Simulation summary

## BiScS3 [P2_1/m], (100) surface, 18.3 Å thick
HISS+SOC results
electron affinity: 6.37 eV

## NiRbBr3 [P6_3/mmc], (10-10) surface, 6.3 Å thick
r2SCAN results
remark: not the ground state
electron affinity: 3.63 eV

## Hf3S2SeTe3, neutral Se_Te center in a sheet, 36-atom supercell
TASK results
electron affinity: 4.23 eV

## Ga2BN3 [Imm2], (100) surface, 4.4 Å thick
vdW-DF2 results
electron affinity: 4.63 eV

## GaPt2Ti2Sb [I-42d], (110) surface, 8.6 Å thick
TASK results
electron affinity: 3.78 eV

## TiZnO3 [P-1], (110) surface, 11.7 Å thick
PBEsol results
electron affinity: 3.09 eV

## InLaOSe2 [P4/nmm], (101) surface, 7.8 Å thick
HSEsol results
electron affinity: 2.51 eV

## ordered In0.4Ga0.2Al0.4Sb [I-4m2], (100) surface, 4.5 Å thick
PBEsol results
electron affinity: 4.11 eV

## HfMgAs2 [R-3m], (11-20) surface, 7.6 Å thick
PBEsol results
electron affinity: 4.34 eV

## ordered Mg0.5Cd0.5S0.5Se0.5 [P4/mmm], (110) surface, 10.9 Å thick
r2SCAN+SOC results
electron affinity: 4.58 eV

## HfSn2SiO6 [R3], 2D sheet, 2-layer slab
r2SCAN results
remark: doubtful
electron affinity: 2.37 eV

## ordered Mg0.25Zn0.75O [I4/mmm], (100) surface, 8.5 Å thick
HISS results
electron affinity: 2.50 eV

## ZnCd2BeS4 [R3m], (11-20) surface, 3.8 Å thick
r2SCAN results
electron affinity: 3.47 eV

## TlK2PO4 [Imm2], (100) surface, 5.7 Å thick
HISS results
electron affinity: 0.52 eV

## ordered In0.5Al0.5P0.75As0.25 [P3m1], (11-20) surface, 8.1 Å thick
sX-LDA results
electron affinity: 3.77 eV

## InSc2N3 [C2/c], (010) surface, 14.4 Å thick
HSE06 results
electron affinity: 3.23 eV

## CrOCl, N_O center in a sheet, 12.5% N-doped
LAK results
electron affinity: 6.40 eV

## HgSnS2 [R-3m], (11-20) surface, 3.6 Å thick
PBEsol results
electron affinity: 3.81 eV

## MoSeTe [Imm2], 2D sheet, 1L
LDA results
electron affinity: 4.15 eV

## WYN3 [Ama2], (100) surface, 3.7 Å thick
r2SCAN results
electron affinity: 2.76 eV

## HgFr2F2Cl2 [I4/mmm], (100) surface, 5.0 Å thick
HISS results
electron affinity: 2.03 eV

## TlKCl4 [I4_1/a], (101) surface, 12.6 Å thick
PBEsol results
electron affinity: 4.47 eV

## RbICl [P-1], (100) surface, 9.1 Å thick
r2SCAN results
electron affinity: 3.40 eV

## ZrS3, 2D sheet
PBEsol results
electron affinity: 4.94 eV